Computed values

HfSiO4 (F-43m); mBJ; computed smallest direct gap 8.087 eV
simple cubic Sn, started as R-3m; GFN1-xTB (tight binding); energy relative to the Pm-3m structure -16.76 meV/atom
ordered Ga0.5Al0.5As (P3m1, #156); PBEsol; density 4.485 g/cm³; mean distance to the nearest neighbour 2.454 Å; lattice constant a 4.001 Å; lattice constant c 6.586 Å; mean distance from the As site to its 4 nearest neighbours 2.457 Å
SnSiS2F2 (Pmn2_1, #31); rev-vdW-DF2; electron effective mass 0.92 electron masses